r²SCAN with semicore states gives an O atom (bonded to 2 In and 1 Zn at 1.90 to 2.07 Å) in low-density amorphous InGaZnO₄ (5.24 g/cm³) (defect-free quenched configuration #7) (remark: such values missed their lab check; a learned potential made the glass) a quadrupole coupling C_Q of ¹⁷O of 3.98 MHz.